| Compound | Space group | System | Functional | Result |
|---|---|---|---|---|
| Ge₄STe₃ | Pm, No. 6 | point defect Bi_Te (site 1 of 3), doped with 8.33% bismuth | PBEsol | calculated gap between filled and empty levels 0.000 eV |
| SnSi₁₁ | P4̄m2, No. 115 | point defect In_Sn, sublattice concentration 1/4 | r2SCAN | calculated gap between filled and empty levels 0.000 eV |
| Ge3Si11 | Cm | neutral Si vacancy (site 10 of 11), 56-atom cell | RPBE | calculated gap between filled and empty levels 0.000 eV |
| GaF₃ | R3̄c, No. 167 | point defect Co_Ga, sublattice concentration 1/8 | HSE06 | calculated gap between filled and empty levels 0.000 eV; net spin moment of the cell 4 μB; largest spin moment on one atom 3.217 μB |
| B20 CoSi | P213 | In substituting for Si, 1 in 16 | r2SCAN | calculated gap between filled and empty levels 0.000 eV |
| GeSe₂ | Fdd2, No. 43 | point defect Sb_Ge (site 1 of 2), doped with 16.7% antimony | PBE0 | calculated gap between filled and empty levels 1.548 eV; net spin moment of the cell 1 μB; largest spin moment on one atom 0.236 μB |
| In2GaAsSb2 | P3m1 | Si substituting for Sb (next to 1 Ga and 3 In), 1 in 12 | PBEsol | calculated gap between filled and empty levels 0.000 eV |
| cubic perovskite MnRbF₃ | - | point defect Fe_Mn, sublattice concentration 1/8 | PBEsol | calculated gap between filled and empty levels 0.000 eV |
| Bi₂MnTe₄ | R3̄m, No. 166 | point defect Vac_Te× (next to 3 Bi), 28-atom supercell | LDA | calculated gap between filled and empty levels 0.000 eV |
| Ga2InSb3 | P3m1 | Si substituting for In, 1 in 4 | WC | calculated gap between filled and empty levels 0.000 eV |
| defect chalcopyrite CdAl2Te4 | I-4 | neutral Al vacancy (site 1 of 2), 35-atom cell | HSE06 | calculated gap between filled and empty levels 1.120 eV; net spin moment of the cell 1 μB; largest spin moment on one atom 0.271 μB |
| GeSi₇ | P1, No. 1 | point defect Co_Si (site 3 of 7), sublattice concentration 1/28 | GFN1-xTB (tight binding) | calculated gap between filled and empty levels 0.000 eV |
| CdZrSb2 | P3m1 | Cu substituting for Cd, 25% Cu | PBE | calculated gap between filled and empty levels 0.000 eV |
| Al₄P₃As | P4̄m2, No. 115 | point defect Vac_P× (site 2 of 2), +1.5% biaxial strain in the (001) plane, 32-atom supercell | r2SCAN | calculated gap between filled and empty levels 0.000 eV |
| Cd2HgZnS4 | P3m1 | As substituting for S (next to 3 Cd and 1 Hg), 25% As | LDA (VWN) | calculated gap between filled and empty levels 0.000 eV |
| SnTiSSe₃ | - | point defect P_S in a sheet, sublattice concentration 1/6 | r2SCAN | calculated gap between filled and empty levels 0.000 eV |